Computed values

PET-OMat-S (machine-learned potential) gives a (010) slab of WVO₄ in Cmmm (6.9 Å slab) a specific surface energy of 0.79 J/m^2. DFT (PBEsol) gives a (112̄0) slab of MgNiO₂ in R3̄m (8.9 Å slab) a specific surface energy of 1.98 J/m^2. optB86b-vdW predicts that a (001) slab of MnAu₂ in I4/mmm (17.4 Å slab) (remark: doubtful: it includes the strain energy of another functional's geometry) has a specific surface energy of 1.62 J/m^2. PET-OMat-S (machine-learned potential) gives a (112̄0) slab of GaAlNAs in P3m1 (3.6 Å slab) a specific surface energy of 0.07 J/m^2. MACE-MPA-0 (machine-learned potential) gives a (112̄0) slab of Co₂PdNi in R3̄m (6.4 Å slab) a specific surface energy of 1.98 J/m^2. DFT (PBE) predicts that a (112̄0) slab of wurtzite LiCl (5.9 Å slab) has a specific surface energy of 0.21 J/m^2. Measurements on ZnTe (F-43m) find a surface energy of 0.56 J/m² ((110) face, fracture energy, fracture experiments). DFT (PBEsol) gives the (10-10) surface of ZnTe in P63mc (8.7 Å film) a specific surface energy of 0.55 J/m^2. DFT (PBEsol) predicts that a (001) slab of oldhamite (CaS) (8.5 Å slab) has a specific surface energy of 0.49 J/m^2. DFT (PBE) predicts that a (100) slab of C54 TiSi₂ in Fddd (6.0 Å slab) has a specific surface energy of 2.11 J/m^2. DFT (PBE) gives the (010) surface of Hf2CN in Pmmn (6.9 Å film) a specific surface energy of 1.62 J/m^2. r2SCAN meta-GGA predicts that a (100) slab of YCu₂ in Imma (4.2 Å slab) has a specific surface energy of 1.52 J/m^2. In the lab, Ti (P63/mmc) shows a mean surface energy of 1.7 J/m². DFT (PBEsol) predicts that a (0001) slab of alpha-Ti (9.2 Å slab) has a specific surface energy of 2.16 J/m^2.